First-principles data

formula & symmetry & system & method & result \\
\hline
Cr₅B₃ & #140 & - & WC & density of states within about 0.4 eV of the Fermi level 0.810 states/eV per atom \\
Mg₃SnGe₅P₆ & #8 & - & LDA & density of states within about 0.4 eV of the Fermi level 0.241 states/eV per atom \\
Nb4WCr3N4 & Amm2 & +1% uniaxial strain along [100] & HSE12 & density of states within about 0.4 eV of the Fermi level 0.258 states/eV per atom \\
FeIr₆Al & #123 & 120° spiral spin structure & PBEsol & density of states within about 0.4 eV of the Fermi level 0.946 states/eV per atom; largest spin moment on one atom 2.211 μB \\